Calculated properties

## C1 Fe2 Sn1 W1 (P4/mmm), -2% biaxial strain in the (001) plane
DFT-LDA results
density of states within about 0.2 eV of the Fermi level: 1.115 states/eV per atom
spin polarisation near the Fermi level: -49.55 %
largest spin moment on one atom: 0.647 μB

## Co4 Pd1 Pt1 (Cm), on the lattice of Co4PdNi
r2SCAN meta-GGA results
density of states within about 0.2 eV of the Fermi level: 0.767 states/eV per atom
spin polarisation near the Fermi level: -68.10 %
largest spin moment on one atom: 1.971 μB

## Ag2 Au1 Cu5 (Amm2), at 15 GPa
DFT-LDA results
density of states within about 0.2 eV of the Fermi level: 0.263 states/eV per atom

## HfSnS2Se2 (Cm)
optB86b-vdW results
density of states within about 0.2 eV of the Fermi level: 0.191 states/eV per atom

## In1 Ni3 Pd3 Sn1 (Pm), +1% biaxial strain in the (010) plane
vdW-DF2 results
density of states within about 0.2 eV of the Fermi level: 0.683 states/eV per atom

## Au1 Pt2 Sr6 (P-31m), -2.4% biaxial strain in the (0001) plane
r2SCAN meta-GGA results
remark: doubtful: the k-mesh, or the interpolation on it, may be too coarse
density of states within about 0.2 eV of the Fermi level: 0.481 states/eV per atom

## Ba4Pt (Pm-3m), +1.5% biaxial strain in the (001) plane, other dimensions held
r2SCAN+rVV10 results
density of states within about 0.2 eV of the Fermi level: 0.750 states/eV per atom
energy relative to the unstrained cell: 3.101 meV/atom
mean in-plane stress, positive in tension: 0.624 GPa

## Ag2 S3 (R-3m), at 7.5 GPa
SOGGA results
density of states within about 0.2 eV of the Fermi level: 0.407 states/eV per atom

## Al1 Pb1 Zn1 Zr1 (Pmmm), -2.4% biaxial strain in the (001) plane
optB86b-vdW results
density of states within about 0.2 eV of the Fermi level: 0.433 states/eV per atom
mean Fermi velocity: 5.652 10⁵ m/s

## Ca1 Cu1 Se4 Zn2 (I-42m), +2.4% uniaxial strain along [110]
optB86b-vdW results
remark: doubtful: the average over energy may be far from the value at the Fermi level itself, and can even change the other way
density of states within about 0.2 eV of the Fermi level: 0.961 states/eV per atom

## Ti2PdSb3 (P-4m2)
DFT (PBEsol) results
density of states within about 0.2 eV of the Fermi level: 0.753 states/eV per atom
shear modulus (Hill average): 36.37 GPa
Young's modulus (Hill average): 98.58 GPa
elastic constant C11: 149.6 GPa
elastic constant C12: 121.7 GPa
elastic constant C13: 77.91 GPa

## Ir3 V1 (I4/mmm)
DFT-LDA results
density of states within about 0.2 eV of the Fermi level: 0.730 states/eV per atom
mean Fermi velocity: 4.306 10⁵ m/s

## TiRh (P4/mmm), -1% biaxial strain in the (001) plane
DFT (PBEsol) results
density of states within about 0.2 eV of the Fermi level: 1.188 states/eV per atom
mean Fermi velocity: 3.760 10⁵ m/s
energy relative to the unstrained cell: 2.845 meV/atom
mean in-plane stress, positive in tension: -3.120 GPa

## Ca1 Ge2 Rh3 (P6/mmm), -3% uniaxial strain along [0001]
rSCAN results
remark: doubtful: the k-mesh, or the interpolation on it, may be too coarse
density of states within about 0.2 eV of the Fermi level: 0.300 states/eV per atom

## L21 TiFe2Ga, +0.75% biaxial strain in the (001) plane
r2SCAN meta-GGA results
remark: doubtful: the cells may differ in a second way, such as a distortion that only some of them made, so their differences needn't come from the stated change
density of states within about 0.2 eV of the Fermi level: 0.887 states/eV per atom

## Al4 Ni1 Pt2 Ru1 (Cmmm), +2% biaxial strain in the (010) plane, other dimensions held
r2SCAN meta-GGA results
density of states within about 0.2 eV of the Fermi level: 0.383 states/eV per atom
energy relative to the unstrained cell: 13.56 meV/atom
mean in-plane stress, positive in tension: 7.654 GPa

## In5 Ni4 (I4/mmm)
r2SCAN+rVV10 results
density of states within about 0.2 eV of the Fermi level: 0.521 states/eV per atom

## Mo1 S2 Se4 Sn2 (P3m1), at 6 GPa
OFR2 results
density of states within about 0.2 eV of the Fermi level: 0.167 states/eV per atom

## CaPt2As (I-42d), on the lattice of BaPt2As
r2SCAN meta-GGA results
density of states within about 0.2 eV of the Fermi level: 0.344 states/eV per atom

## Ga1 O1 Y3 (Pm-3m)
WC results
density of states within about 0.2 eV of the Fermi level: 0.522 states/eV per atom

## Co1 Ir1 Ru1 (P3m1)
DFT-LDA results
density of states within about 0.2 eV of the Fermi level: 1.052 states/eV per atom
spin polarisation near the Fermi level: 2.57 %
largest spin moment on one atom: 1.459 μB

## Si1 Te3 Tl1 (C2/m)
rev-vdW-DF2 results
density of states within about 0.2 eV of the Fermi level: 0.554 states/eV per atom

## Hf1 Mo5 (Cmmm)
DFT (PBEsol) results
density of states within about 0.2 eV of the Fermi level: 0.466 states/eV per atom
shear modulus (Hill average): 107.6 GPa
Young's modulus (Hill average): 281.3 GPa
Poisson's ratio (Hill average): 0.307
longitudinal speed of sound in a polycrystal: 5.826 km/s
transverse speed of sound in a polycrystal: 3.073 km/s

## L12 VRh3, -0.8% biaxial strain in the (001) plane
DFT (PBEsol) results
remark: doubtful: the average over energy may be far from the value at the Fermi level itself, and can even change the other way
density of states within about 0.2 eV of the Fermi level: 0.584 states/eV per atom